Computed values

SrCaPdNiAs4 [P1, #1]; HSE06 (remark: doubtful: it includes the strain energy of another functional's geometry); mixing energy relative to Sr2PdNiAs4 and Ca2PdNiAs4 in the Amm2 structure: 4.558 meV/atom